First-principles data

Calculations on a germanium monovacancy near the interface of HfO2 with the (001) face of germanium (at a depth of 7.5 Å in the Ge from interface 1, between its upper (001) surface and HfO2, site bound to 4 Ge) with HSE06 (remark: one site in one model; a nearby site is lower; a lower state of another sort isn't counted; not converged with the cell's size; this method missed its lab check; includes rebonding) yield a charge transition level above the Ge VBM for 0 → -1, at the fixed geometry of the initial charge state of 0.24 eV, an E_relax after vertical transition (0 → -1) of 0.04 eV, a charge transition level above the Ge VBM for -1 → 0, at the fixed geometry of the initial charge state of -0.04 eV, an E_relax after vertical transition (-1 → 0) of 0.24 eV and a 1D configuration coordinate offset ΔQ, charge states 0/-1 of 16.8 amu^½ Å. With r2SCAN, we obtain for Hf0.5Zr0.5O2 in the polar orthorhombic phase (space group Pca2_1, No. 29) with uncompensated V_O on 3.12% of O sites (coherently strained (001) film, -2% biaxial, disorder represented by one Hf16Zr16O62 quasirandom cell, single ferroelectric domain, 1-axis long, 3-axis parallel to the fluorite-referenced polarization) (remark: not checked against measurements) a stress-form piezoelectric constant (e33) of -1.06 C/m², a stress-form piezoelectric constant (e31) of -0.93 C/m², a stress-form piezoelectric constant (e32) of -1.61 C/m², a stress-form piezoelectric constant (e15) of -0.07 C/m² and a stress-form piezoelectric constant (e24) of 0.82 C/m². With PBEsol on r2SCAN geometries, we obtain for the point defect Ni_Ti in RuTi in Pm-3m (element-rich limits at μi = μi(pure element) or where a vacancy formation energy reaches zero, other compounds neglected) (remark: not checked against measurements) a heat of solution of bulk nickel at the Ru-rich limit of 0.70 eV and a heat of solution of bulk nickel at the Ti-rich limit of 2.21 eV. With PBEsol + Landauer transport, we obtain for Cl substituting for Al at the Σ3 (112)[1-10] symmetric tilt grain boundary in L12 Al3Sc (1.22 solute atoms per nm²) (remark: the same calculation in r2SCAN missed its lab check on pure metals' clean boundaries; may not be converged) a segregation-induced change in GB specific resistance of 0.14 fΩ m², a specific resistance of 1.88 fΩ m², an electron reflection coefficient R (mean) of 51.5 % and an area-normalized Landauer conductance of 0.2738 ×10¹⁵ S/m². With r2SCAN with half a core hole, we obtain for an O atom (of a hydroxyl; neighbours Ga at 1.97 Å (which has 4 O), Zn at 1.98 Å (4 O); H at 0.979 Å; 0.98 Å from the defect) at interstitial H (charge +1; as a hydroxyl; nearest metals Zn at 2.3 Å, Ga at 2.4 Å, Ga at 2.8 Å, Zn at 3.0 Å and Zn at 3.1 Å) in amorphous Ga-Zn-O with Ga:Zn = 1:2 (1 eV smearing, energy calibration from the experimental ZnO peak position) (remark: such values missed their lab check; a learned potential made the glass; includes a lasting rearrangement of the glass) an O K-edge onset energy (σ = 0.25 Mb) of 534.47 eV, a center of mass of the O K-edge XAS spectrum between 528 and 548 eV of 539.96 eV and an O K-edge absorption peak energy (single peak) of 538.3 eV. Calculations on Cu_Zn–Mg_Zn in wurtzite zinc(II) oxide in P63mc (charge 0, spin 1/2, about C1 symmetry, nucleus: O with 1 Mg at 1.95 Å, 1 Cu at 1.97 Å and 2 Zn at 1.97 to 1.98 Å, 1.97 Å from the atom with the most spin) with HSE06 yield a ¹⁷O A_iso of -11.9 MHz, an anisotropic ¹⁷O hyperfine coupling constant b (A∥ = a + 2b) of -7.54 MHz, a ¹⁷O nuclear quadrupole coupling e²Qq/h of 2.37 MHz, a quadrupole asymmetry parameter of 0.53, an integrated spin magnetization in the atom's Voronoi volume of 0.038 electrons and a spin-up minus spin-down s occupation in the atom's PAW sphere of 0.002 electrons. With r2SCAN ΔSCF, we obtain for B_In–H_i in zinc-blende indium(III) phosphide (charge +1, atom: B with 3 P at 1.96 Å, part of the defect) (remark: such values missed their lab check, which had only other elements; one k-point can split like atoms by about 0.3 eV) a ΔEB(B 1s) relative to B_In (q = 0) of 0.00 eV, an initial-state B 1s binding-energy shift with respect to the B_In defect with charge 0 of 0.30 eV and a final-state component of the B 1s CLS (vs. B_In with q = 0) of -0.30 eV. With HSE06//r2SCAN+rVV10, we obtain for AlN(10-10), with one NH2 on each top Al and one H on each top N, after replacing 1.1 NH2 per nm² by Br (0.93 nm² cell) a vacuum-level shift ΔE_vac from the unmodified surface, with the slab-interior potential as reference of 0.51 eV. With r2SCAN+rVV10 with HSE06 band edges, we obtain for Sr on Al's site in Al4Sb3As in P-43m (an ordered alloy) (remark: this method missed its lab check) a highest stable defect charge state of 0.00 e and a lowest stable defect charge state of -1 e. With r2SCAN+rVV10//rev-vdW-DF2, we obtain for the reaction Ir(CH2CHCHCH2)(Cp)* → Ir(CH2CHCHCH2)* + (Cp)* on Ir(111) precovered with 1.9 (Cp) per nm² (A = 1.61 nm²) (remark: the same calculation in rev-vdW-DF2 missed its lab check on clean surfaces' barriers; the layer has a lower arrangement that the search missed; DFT didn't follow the whole path) a reaction barrier measured from the adsorbed reactant of 1.09 eV. With r2SCAN on r2SCAN+rVV10 geometries, we obtain for a surface Hf atom (bonded to 4 O and 2 F, and to Cl of the adsorbate; 1.0 Å below the adsorbate-free surface's top heavy atom) beside intact adsorbed TiCl4 on fluorinated m-HfO2(001) with 7.6 bridging F/nm² (surface concentration Γ = 0.95 nm⁻²) (remark: one of several forms of this termination; the surface is metastable, as it has a lower form) an initial-state Bader charge of Hf (no core hole) of 2.65 e and a Hf Bader charge (core-hole state, incl. hole charge) of 2.80 e. Calculations on Cd solute in Ni2Al3 in P-3m1 (element-rich limits at μi = μi(pure element) or where a vacancy formation energy reaches zero, other compounds neglected) with RPBE on r2SCAN geometries (remark: the same calculation in r2SCAN missed its lab check; this route is in doubt) yield a Ni-rich equilibrium activation enthalpy of diffusion via V_Ni, with its most stable site as the zero of energy of 5.90 eV, an equilibrium activation energy for diffusion by the Al vacancy mechanism, relative to its most stable site (Ni-rich limit) of 2.43 eV, an equilibrium activation energy for diffusion by the Ni vacancy mechanism, relative to its most stable site (Al-rich limit) of 2.31 eV and an Al-rich equilibrium activation enthalpy of diffusion via V_Al, with its most stable site as the zero of energy of 3.80 eV. Calculations on the nearest metal to an H on metal at an O vacancy holding one H (charge -1; with two electrons trapped on metals) in amorphous In-Ga-Zn-O (In:Ga:Zn = 3:2:1) with HSE06 on r2SCAN geometries (remark: such values missed their lab check; a learned potential made the glass; most sites may ionize in a larger cell; some sites include a lasting rearrangement of the glass; most sites are probably less stable than at charge +1) yield a ⁷¹Ga nuclear quadrupole coupling constant C_Q (largest absolute value, 15 sites with Ga in that position) of 38.5 MHz, a site-to-site variation (1σ) in the magnitude of the ⁷¹Ga nuclear quadrupole coupling constant C_Q among 15 gallium sites of 7.6 MHz, a mean ⁷¹Ga NQCC magnitude C_Q, averaged over the 7 sites bonded to 3 O and 1 H of 23.4 MHz and a mean ⁷¹Ga NQCC magnitude C_Q, averaged over the 8 sites bonded to 4 O and 1 H of 21.4 MHz. With r2SCAN+rVV10, we obtain for a CuInP2S6-type monolayer of CuYP2Se6 (in a form with no polar shift, on the polar form's lattice) (remark: not checked against measurements) an energy difference ΔE vs. the polar structure of 65.16 meV per 10-atom cell. With LAK on r2SCAN geometries, we obtain for a Ga atom (bonded to 4 O; 3.16 Å from the defect) at interstitial H (charge +1; as a hydroxyl; nearest metals Ga at 2.4 Å, In at 2.6 Å, Ga at 3.1 Å, Ga at 3.2 Å and In at 3.2 Å) in amorphous In-Ga-O with In:Ga = 1:2 (remark: such values missed their lab check; a learned potential made the glass; includes a lasting rearrangement of the glass) a C_Q(⁷¹Ga) of 14.0 MHz. Calculations on the reaction Zr(CH3COO)3* + CH3COOH(g) → Zr(CH3COO)4* + H* (on O) at a top Zr atom (originally bonded to 6 O) on adsorbate-free m-ZrO2(-111) (cell area 1.33 nm²) with r2SCAN+rVV10 (remark: not checked against measurements; a state may be metastable) yield a ligand-uptake reaction energy of -0.52 eV. With ωB97M-V//ωB97X-D3(BJ), we obtain for the gas-phase dissociation Sc(OH)(OEt)2⁺ → Sc(OEt)2⁺ + OH (remark: not checked against measurements) a 0 K dissociation energy of 2.17 eV. Calculations on an O atom (neighbours Ga at 1.89 Å (which has 4 O), Ga at 1.91 Å (4 O), Ga at 1.92 Å (4 O), Zn at 2.41 Å (4 O)) in amorphous Ga-Zn-O with Ga:Zn = 2:1 (defect-free, melt-quenched sample 7, broadened by 1 eV, energy scale aligned to the experimental peak of ZnO) with r2SCAN with half a core hole (remark: such values missed their lab check; a learned potential made the glass) yield an O K-edge onset energy (σ = 0.25 Mb) of 533.54 eV, a center of mass of the O K-edge XAS spectrum between 528 and 548 eV of 539.06 eV, an oxygen K-edge absorption peak energy (1st of 3 peaks) of 536.0 eV, a position of the 2nd of 3 oxygen K-edge absorption peaks of 538.2 eV and an energy of the 3rd of 3 absorption maxima at the oxygen K edge of 540.9 eV. Calculations on a reconstructed α-cristobalite SiO2(101) with NH2, after adsorbing 3.7 HCl per nm² (cell area 1.63 nm²) with r2SCAN+rVV10 (remark: from a provisional projection; the surface is metastable, as it has a lower form) yield a mean ICOHP of the intact Si–O back bonds before modification, for surface Si bonded to 1 Cl of the added atoms of -8.87 eV and a final-state average ICOHP of the unbroken back bonds to O of surface Si atoms having 1 added Cl neighbors of -8.99 eV. Calculations on vacancy-mediated manganese diffusion in zirconium disilicide in Cmcm (Zr-site substitution with a V_Zr partner, c < a < b setting) with optB86b-vdW on r2SCAN geometries (remark: not checked against measurements; activation energies built on it missed their lab check) yield an Em along [100] of 3.77 eV, an upper limit of the migration energy within the (010) plane of 3.95 eV, an upper limit on the migration energy for diffusion in all three dimensions of 5.35 eV and a highest saddle-point energy for solute jumps, relative to the most stable solute–vacancy pair of 2.29 eV. Calculations on interstitial O near the interface of Al2O3 on Ge(001) (6.3 Å into the amorphous Al2O3 from interface 2, the lower (001) face of Ge against Al2O3, bonded to 1 Al + 1 O at charge 0) with TASK (remark: one site in one model; shallow levels aren't counted) yield a charge state stable for all Fermi levels in the Ge band gap of 0.00 e. Calculations on InSb (F-43m) at a substitutional Ge doping level of 2.3×10²⁰ cm⁻³ (Sb-site dopant fraction x = 1.56%) (periodic doping, neutral charge state, lattice vectors held at pristine r2SCAN+rVV10 values, SOC off) with r2SCAN (remark: not checked against measurements) yield a Fermi energy measured down from the top of the valence band in the dopant-free host with as many holes and a uniform neutralizing background of 0.127 eV. With r2SCAN+rVV10, we obtain for the etch step (*Ge)SiH2Cl + HF(g) + H2O(g) → *GeH + H2O(g) + SiH2ClF(g) (HF breaking the last Si-Ge back bond, with H2O as the proton's relay) on Ge(111) surface with each topmost Ge atom bonded to one H atom (in-plane cell area of 1.25 nm²) a d(Ge–H) of the new bond in the product of 1.54 Å. Calculations on N_P–O_P in zinc-blende gallium(III) phosphide (net charge -1 e) with r2SCAN (remark: such values missed their lab check, which had only other elements; one k-point can split like atoms by about 0.3 eV) yield a ΔEB(P 2p) w.r.t. perfect bulk (initial-state approx., 1 atom, 5.6 Å from defect center) of -0.35 eV, a ΔEB(Ga 2p) w.r.t. perfect bulk (initial-state approx., 1 atom, 6.0 Å from defect center) of -0.40 eV and a ΔEB(P 2p) w.r.t. perfect bulk (initial-state approx., 1 atom, 6.0 Å from defect center) of -0.23 eV.